Simulation summary

At the r²SCAN level, monoclinic Mg5NbO6 (space group C2/m) (remark: doubtful: a missing or small moment may come from starting with too little spin, or none) shows a compression modulus of 174 GPa. According to SevenNet-0 (machine-learned potential), monoclinic VPt4Ni3Si4 (space group Pm) has a cell volume per atom of 13.2 Å³ per atom.